{"compound": "amorphous SiO2 with 4.1 OH per nm²", "system": "reaction [C5H15N2Si]* + Ru(tmm)(CO)3 → [C5H15N2Si]Ru(tmm)(CO)2* + CO (Ru(tmm)(CO)3 = tricarbonyl(trimethylenemethane)ruthenium) at a full inhibitor layer of tris(dimethylamino)(methyl)silane (bound by SiMe(NMe2)3 + H* → SiC5H15N2* + C2H7N; 1.4 per nm²), 1.45 nm² cell, gas at 10 Pa", "method": "transition-state theory on rev-vdW-DF2//r²SCAN+rVV10", "remark": "not checked against measurements; an unconfirmed saddle; one patch of a glass that a learned potential made; the slab has a lower form; with estimated vibrations", "log10 of the rate constant from the adsorbed state in s⁻¹ at 250 °C": -7.4}
{"compound": "InGaZnO₄ in a low-density amorphous state at 4.75 g/cm³", "system": "O atom (bonded to 3 In and 1 Zn at 2.09 to 2.23 Å), quenched, defect-free, sample ID 2", "method": "DFT-r2SCAN", "remark": "such values missed their lab check; a learned potential made the glass", "¹⁷O quadrupolar coupling constant C_Q [MHz]": 3.10, "quadrupolar asymmetry parameter ηQ": 0.23}
{"compound": "Ga₂O₃ with an amorphous structure", "system": "O atom (bonded to 3 Ga at 1.81 to 2.05 Å), quenched, defect-free, sample ID 3", "method": "LAK on r²SCAN geometries", "remark": "such values missed their lab check; a learned potential made the glass", "¹⁷O quadrupolar coupling constant C_Q [MHz]": 4.55}
{"compound": "gas-phase dissociation CoH(chd) → Co(chd) + H", "system": "chd: 1,3-cyclohexadiene", "method": "B2GP-PLYP-D3(BJ)//ωB97X-D3(BJ)", "remark": "not checked against measurements; spin-contaminated; a ground state's spin is unsure", "BDE at 0 K [eV]": 3.10}